{"formula": "orthorhombic palladium diphosphide", "sg": "Cmce", "xc": "rev-vdW-DF2", "ρ [g cm⁻³]": 5.65, "energy above the lowest-energy combination of other phases [meV per atom]": 220, "total density of states (TDOS) at E_F [per eV per atom]": 0.08, "experiment": "PdP2 (C2/c): density = 5.638 g/cm³ (x-ray)"}
{"formula": "triclinic bismuth chromite", "sg": "P1̄", "xc": "r2SCAN+U", "ρ [g cm⁻³]": 7.50, "energy above the lowest-energy combination of other phases [meV per atom]": -6, "experiment": "BiCrO3 (perovskite, C2/c): density = 8.715 g/cm³ (from unit-cell volume)"}
{"formula": "cubic In₃SeS₃", "sg": "I4̄3m", "xc": "r2SCAN", "ρ [g cm⁻³]": 5.30, "energy above the lowest-energy combination of other phases [meV per atom]": 72, "cohesion energy [eV per atom]": 3.32, "total density of states (TDOS) at E_F [per eV per atom]": 0.27}
{"formula": "Ga2OF4", "sg": "P21/c", "xc": "r2SCAN", "ρ [g cm⁻³]": 4.52, "energy above the lowest-energy combination of other phases [meV per atom]": 84, "cohesion energy [eV per atom]": 4.34}
{"formula": "orthorhombic KSiAsTe", "sg": "Pca2₁", "xc": "r2SCAN", "ρ [g cm⁻³]": 3.57, "energy above the lowest-energy combination of other phases [meV per atom]": 88, "cohesion energy [eV per atom]": 3.20}
{"formula": "cubic SrLaAsS", "sg": "F4̄3m", "xc": "r2SCAN", "ρ [g cm⁻³]": 4.76, "energy above the lowest-energy combination of other phases [meV per atom]": 72, "cohesion energy [eV per atom]": 4.96}
{"formula": "Cs2LiCu5Se6", "sg": "P-4m2", "xc": "r2SCAN", "ρ [g cm⁻³]": 5.48, "energy above the lowest-energy combination of other phases [meV per atom]": 67, "cohesion energy [eV per atom]": 3.29, "total density of states (TDOS) at E_F [per eV per atom]": 0.62}
{"formula": "rhombohedral GdLu₃O₆", "sg": "R3", "xc": "r2SCAN", "ρ [g cm⁻³]": 9.24, "energy above the lowest-energy combination of other phases [meV per atom]": 46, "cohesion energy [eV per atom]": 7.18}
{"formula": "orthorhombic SrMg(TeO₃)₂", "sg": "Pnma", "xc": "r2SCAN", "ρ [g cm⁻³]": 5.19, "cohesion energy [eV per atom]": 4.51}
{"formula": "trigonal B₃AsSe₂", "sg": "P3̄m1", "xc": "r2SCAN+rVV10", "ρ [g cm⁻³]": 4.75, "energy above the lowest-energy combination of other phases [meV per atom]": 60, "cohesion energy [eV per atom]": 4.70}
{"formula": "rhombohedral TmBiO₃", "sg": "R3c", "xc": "HSE06", "ρ [g cm⁻³]": 8.99, "energy above the lowest-energy combination of other phases [meV per atom]": 44}
{"formula": "triclinic Rb₄La₂BiSbF₁₆", "sg": "P1", "xc": "r2SCAN", "ρ [g cm⁻³]": 5.15, "energy above the lowest-energy combination of other phases [meV per atom]": 24, "cohesion energy [eV per atom]": 4.60}